Simulation summary

Calculations on a silver substitutional on nickel (AgNi) in YNi2Si2 (I4/mmm) (1-in-10 replacement) with r²SCAN yield a density of states within about 0.4 eV of the Fermi level of 0.522 states/eV per atom. Calculations on Ta3NbV2N6 (P-6) with PBE yield a formation energy of -1.09 eV/atom. With WC, we obtain for neutral interstitial carbon (C_i) in ordered Zr0.5Ti0.5H2 (C2/m) (simulation box of 24 atoms) a density of states within about 0.4 eV of the Fermi level of 0.372 states/eV per atom. With PBE, we obtain for the (100) AuBiTe4 surface (P2/m) (17.6-Å-thick slab) a density of states within about 0.2 eV of the Fermi level of 0.379 states/eV per atom. Calculations on a neutral selenium vacancy (VSe) in ordered TiS1.5Se0.5 (P3m1) (simulation box of 24 atoms) with optB86b-vdW (remark: doubtful: the average over energy may be far from the value at the Fermi level itself, and can even change the other way) yield a density of states within about 0.4 eV of the Fermi level of 0.469 states/eV per atom. With PBE0@PBE, we obtain for a thin film exposing the (001) face of silicon dioxide (SiO2) (thickness: approx. 9 Å) an ionization energy of 9.87 eV. With LDA, we obtain for the (11-20) TaWN2 surface (P3m1) (6.1-Å-thick slab) (remark: doubtful: it includes the strain energy of another functional's geometry) a surface energy of 1.79 J/m2. Calculations on a nanosheet of BiSb3Se2Te4 (Cm) (N = 2 layers) with PBE+D3(BJ) yield an electron affinity of 4.37 eV. Calculations on the (0001) surface of alpha-quartz GeO2 (P3121) (9.6 Å film) with r²SCAN (remark: doubtful: it includes the strain energy of another functional's geometry) yield a surface energy of 0.61 J/m2. With PBEsol, we obtain for a thin film exposing the (100) face of Ni2MnGa (~8 Å thick ({110} of the parent tetragonal lattice)) a net magnetic moment of 1.04 μB/atom. With LDA, we obtain for a neutral germanium vacancy (VGe) (next to 3 Ge and 1 Si) in ordered Sn0.375Si0.125Ge0.5 (Cm) (biaxially strained by -0.5% in the (11-20) plane (ordered-cell indices), supercell of 32 atoms, chemical potentials of the pure elements) (remark: doubtful: it includes the strain energy of another functional's geometry) a formation energy of 2.37 eV. Calculations on Ba4Zr2SnPbO12 (I4/mmm) with PBE yield a formation energy of -2.61 eV/atom. Calculations on a fluorine substitutional on oxygen (FO) in zirconium dioxide (ZrO2) (Ccce) (-3.6% biaxial strain in the (110) plane, 1/16 doping) with LDA (remark: doubtful: it includes the strain energy of another functional's geometry) yield a substitution energy of 1.65 eV. With LDA, we obtain for a silicon substitutional on gallium (SiGa) (next to 4 As) in ordered GaP0.2As0.8 (I-4) (1-in-15 replacement) a lattice constant a of 8.831 Å, a lattice constant c of 5.564 Å, a mean distance from the doped site to its 4 nearest neighbours of 2.383 Å and a change in volume per atom of 0.590 %. Calculations on the (11-20) surface of Mg4SSe3 (R3m) (6.2 Å film) with HSE06 yield a theoretical band gap of 3.73 eV. Calculations on Zn6S2Se3Te (Pm) with MACE-MPA-0 (machine-learned potential) yield a formation energy of -0.69 eV/atom.